bare Ru(0001), reaction [CH3S]* + HfCp(NMe2)3 → NMe2* + [CH3S]Hf(C5H5)(NMe2)2 (HfCp(NMe2)3 = (cyclopentadienyl)tris(dimethylamido)hafnium) at a full inhibitor layer of methanethiol (bound by MeSH → CH3S* + ½ H2; 6.3 per nm²), less one molecule per cell,, 1.57 nm² cell / r2SCAN+rVV10 (remark: an unconfirmed saddle) / atoms-in-molecules (AIM) charge of the reacting Ru atom at the transition state 0.24 e / atoms-in-molecules (AIM) charge of the reacting S atom at the transition state -0.43 e / atoms-in-molecules (AIM) charge of the reacting Hf atom at the transition state 2.32 e / atoms-in-molecules (AIM) charge of the reacting N atom at the transition state -1.10 e